Within DFT (PBEsol), a (100) film of YMnAl (about 10 Å thick (on the ordered crystal's own axes)) is found to have an electronic density of states near the Fermi level (within about 0.2 eV) of 0.992 states/eV per atom, a spin polarization P close to the Fermi level of -18.06 % and a maximum site-projected spin moment of 2.670 Bohr magnetons. Within r2SCAN meta-GGA, rhombohedral elemental antimony(0001) (7.4 Å thick layer) is found to have an electronic density of states near the Fermi level (within about 0.2 eV) of 0.100 states/eV per atom.